CaGa2O4 (P212121), temperature: 300
functional: Boltzmann equation in PET-MAD, on a structure that the potential relaxed and DFT didn't
relative coherence contribution to the lattice thermal conductivity at 300 K (BTE, machine-learned potential): 15.00 %
fractional four-phonon scattering rate Γ4/Γ_tot of heat-carrying phonons at 300 K from the Boltzmann transport equation (BTE) using an ML interatomic potential: 3.0 %
κ-weighted median phonon MFP (MLIP, BTE, 300 K): 27.1 nm
a-axis lattice thermal conductivity at 300 K (BTE, machine-learned potential): 3.82 W m⁻¹ K⁻¹
lattice thermal conductivity along the b axis at 300 K from the Boltzmann transport equation with a machine-learning potential: 3.30 W m⁻¹ K⁻¹
κL along c at 300 K (MLIP-BTE): 4.99 W m⁻¹ K⁻¹

V2ZnO4 (Fd-3m), temperature: 300
functional: Boltzmann equation in PET-OMat, on a structure that the potential relaxed and DFT didn't
relative coherence contribution to the lattice thermal conductivity at 300 K (BTE, machine-learned potential): 3.95 %
fractional four-phonon scattering rate Γ4/Γ_tot of heat-carrying phonons at 300 K from the Boltzmann transport equation (BTE) using an ML interatomic potential: 4.5 %
κ-weighted median phonon MFP (MLIP, BTE, 300 K): 67.3 nm
a-axis lattice thermal conductivity at 300 K (BTE, machine-learned potential): 17.64 W m⁻¹ K⁻¹
lattice thermal conductivity along the b axis at 300 K from the Boltzmann transport equation with a machine-learning potential: 17.64 W m⁻¹ K⁻¹
κL along c at 300 K (MLIP-BTE): 17.64 W m⁻¹ K⁻¹

AlKSi3As2 (R3m), temperature: 300
functional: Boltzmann equation in PET-MAD, on a structure that the potential relaxed and DFT didn't
relative coherence contribution to the lattice thermal conductivity at 300 K (BTE, machine-learned potential): 1.20 %
fractional four-phonon scattering rate Γ4/Γ_tot of heat-carrying phonons at 300 K from the Boltzmann transport equation (BTE) using an ML interatomic potential: 15.3 %
κ-weighted median phonon MFP (MLIP, BTE, 300 K): 30.9 nm
a-axis lattice thermal conductivity at 300 K (BTE, machine-learned potential): 13.00 W m⁻¹ K⁻¹
lattice thermal conductivity along the b axis at 300 K from the Boltzmann transport equation with a machine-learning potential: 13.00 W m⁻¹ K⁻¹
κL along c at 300 K (MLIP-BTE): 2.08 W m⁻¹ K⁻¹

InGaTe3Se2 (P1), temperature: 300
functional: Boltzmann equation in PET-MAD, on a structure that the potential relaxed and DFT didn't
relative coherence contribution to the lattice thermal conductivity at 300 K (BTE, machine-learned potential): 2.26 %
fractional four-phonon scattering rate Γ4/Γ_tot of heat-carrying phonons at 300 K from the Boltzmann transport equation (BTE) using an ML interatomic potential: 10.9 %
κ-weighted median phonon MFP (MLIP, BTE, 300 K): 44.9 nm
a-axis lattice thermal conductivity at 300 K (BTE, machine-learned potential): 1.90 W m⁻¹ K⁻¹
lattice thermal conductivity along the b axis at 300 K from the Boltzmann transport equation with a machine-learning potential: 1.95 W m⁻¹ K⁻¹
κL along c at 300 K (MLIP-BTE): 2.65 W m⁻¹ K⁻¹

RbKGa2O4 (Pbca), temperature: 300
functional: Boltzmann equation in PET-MAD, on a structure that the potential relaxed and DFT didn't
relative coherence contribution to the lattice thermal conductivity at 300 K (BTE, machine-learned potential): 55.45 %
fractional four-phonon scattering rate Γ4/Γ_tot of heat-carrying phonons at 300 K from the Boltzmann transport equation (BTE) using an ML interatomic potential: 17.5 %
κ-weighted median phonon MFP (MLIP, BTE, 300 K): 3.5 nm
a-axis lattice thermal conductivity at 300 K (BTE, machine-learned potential): 0.88 W m⁻¹ K⁻¹
lattice thermal conductivity along the b axis at 300 K from the Boltzmann transport equation with a machine-learning potential: 1.09 W m⁻¹ K⁻¹
κL along c at 300 K (MLIP-BTE): 1.47 W m⁻¹ K⁻¹

Ga11Cd3Ag3Te20 (R3), temperature: 300
functional: Boltzmann equation in PET-MAD, on a structure that the potential relaxed and DFT didn't
relative coherence contribution to the lattice thermal conductivity at 300 K (BTE, machine-learned potential): 54.60 %
fractional four-phonon scattering rate Γ4/Γ_tot of heat-carrying phonons at 300 K from the Boltzmann transport equation (BTE) using an ML interatomic potential: 18.4 %
κ-weighted median phonon MFP (MLIP, BTE, 300 K): 11.7 nm
a-axis lattice thermal conductivity at 300 K (BTE, machine-learned potential): 0.19 W m⁻¹ K⁻¹
lattice thermal conductivity along the b axis at 300 K from the Boltzmann transport equation with a machine-learning potential: 0.19 W m⁻¹ K⁻¹
κL along c at 300 K (MLIP-BTE): 0.25 W m⁻¹ K⁻¹

BiAu3La3Sb3 (R3c), temperature: 300
functional: Boltzmann equation in PET-MAD, on a structure that the potential relaxed and DFT didn't
relative coherence contribution to the lattice thermal conductivity at 300 K (BTE, machine-learned potential): 12.30 %
fractional four-phonon scattering rate Γ4/Γ_tot of heat-carrying phonons at 300 K from the Boltzmann transport equation (BTE) using an ML interatomic potential: 8.1 %
κ-weighted median phonon MFP (MLIP, BTE, 300 K): 40.7 nm
a-axis lattice thermal conductivity at 300 K (BTE, machine-learned potential): 0.95 W m⁻¹ K⁻¹
lattice thermal conductivity along the b axis at 300 K from the Boltzmann transport equation with a machine-learning potential: 0.95 W m⁻¹ K⁻¹
κL along c at 300 K (MLIP-BTE): 1.07 W m⁻¹ K⁻¹

PbInSeI (R3m), temperature: 300
functional: Boltzmann equation in PET-MAD, on a structure that the potential relaxed and DFT didn't
relative coherence contribution to the lattice thermal conductivity at 300 K (BTE, machine-learned potential): 13.00 %
fractional four-phonon scattering rate Γ4/Γ_tot of heat-carrying phonons at 300 K from the Boltzmann transport equation (BTE) using an ML interatomic potential: 14.0 %
κ-weighted median phonon MFP (MLIP, BTE, 300 K): 7.3 nm
a-axis lattice thermal conductivity at 300 K (BTE, machine-learned potential): 0.70 W m⁻¹ K⁻¹
lattice thermal conductivity along the b axis at 300 K from the Boltzmann transport equation with a machine-learning potential: 0.70 W m⁻¹ K⁻¹
κL along c at 300 K (MLIP-BTE): 0.47 W m⁻¹ K⁻¹